DFT results

- CoNiSi2 [Pmc21], (010) surface, 17.2 Å film: rev-vdW-DF2 (remark: doubtful: it includes the strain energy of another functional's geometry) surface energy γ 3.3 J m⁻²
- (11-20)-oriented Si5CGe4 surface [R3m, #160], 3.8 Å thin film: PBEsol average nearest-neighbor distance ⟨dNN⟩ 2.194 angstrom, slab thickness d between the centres of the outermost atoms 2.749 angstrom, minimum atomic pair distance r_min 1.829 angstrom